First-principles data

TlAsF6 in R-3 was studied in revTPSS, where its calculated E_gap equals 5.04 eV. Within DFT (LDA), InGeCrF6 in P3 is found to have a calculated E_gap of 1.61 eV. Within DFT-PBEsol, YSH in P63/mmc ((11-20)-plane biaxial strain: -2%) is found to have a calculated direct band gap of 1.667 eV. ordered Rb0.5Na0.5MgAs in P4mm was studied in MACE-MPA-0 (machine-learned potential), where its volume per atom equals 28.2 Å³/atom. Within DFT (LDA), ordered BiSe0.5S0.5 in R3m is found to have a minimum optical phonon frequency ω_min at the Γ point (imaginary modes negative) of 32.06 cm-1. Within DFT-PBEsol, Mg2In2BrCl5 in I4/mmm is found to have a volume per atom of 24.7 Å³/atom. Within DFT (r2SCAN), ordered Mg0.5Cd0.5S0.5Se0.5 in Pmm2 is found to have a volume per atom of 25.7 Å³/atom. SrPbHf2S6 in Imm2 was studied in DFT-PBEsol, where its highest Gamma-point phonon wavenumber of the calculated cell equals 426.9 cm-1.